Calculated properties

- orthorhombic ordered CaPtSi₀.₅Ge₂.₅ in Amm2: PBEsol ΔH_f -0.63 eV atom⁻¹
- orthorhombic RbKAuBi in Ama2, tellurium on the bismuth site, 1 in every 8 substituted: HSE06 calculated largest energy gap near the Fermi level 0.472 eV, net μ_spin per cell 1 μ_B, largest local magnetic moment (spin contribution) 0.090 μ_B
- SnGe3O8 in C2: PBEsol lattice parameter a 6.993 angstrom, lattice parameter b 7.000 angstrom, c 7.533 angstrom
- stannite Ag₂CdGeSe₄, (100) surface plane, 8.8 Å thick: HSE06 calculated smallest valence-to-conduction band gap at the same k-point 1.386 eV
- MgHgPb2P4 in I-4: WC (remark: doubtful: it includes the strain energy of another functional's geometry) ΔH_f 0.05 eV atom⁻¹
- tetragonal La₂Pd₃AlSi₄ in P4̄m2, neutral vacant silicon site (site 1 of 3), 40 atoms per supercell, pure elements as reference: r2SCAN-L (remark: doubtful: it includes the strain energy of another functional's geometry) defect formation energy 0.88 eV
- trigonal NaRhS₂ in P3̄m1, (112̄0) surface plane, 9.0 Å thick: rSCAN E_vac − E_CBM 4.47 eV
- monoclinic SrSn₂Se₃ in C2/m, aluminum on the tin site, 1 in every 10 substituted: r2SCAN average distance from the dopant site to its 6 nearest neighbors 2.874 angstrom, change in average atomic volume 1.234 %
- PuPt in Cmcm, (001) surface, 4.2 Å film: PET-OMat-S (machine-learned potential) E_surf 1.09 J/m2
- B2 ScAg in Pm3̄m, (110) surface plane, 9.6 Å thick: r2SCAN E_surf 1.25 J/m2
- orthorhombic MoIr₂Al₈ in Immm, neutral oxygen interstitial, 44 atoms per supercell, pure elements as reference: HSE06 (remark: doubtful: it includes the strain energy of another functional's geometry) defect formation energy -2.85 eV
- monoclinic Sc₃AlO₆ in C2/m, neutral vacant scandium site (6-fold site), 40 atoms per supercell: HSE06 calculated largest energy gap near the Fermi level 3.267 eV, calculated energy gap between occupied and unoccupied states 0.000 eV, net μ_spin per cell 3 μ_B, largest local magnetic moment (spin contribution) 0.682 μ_B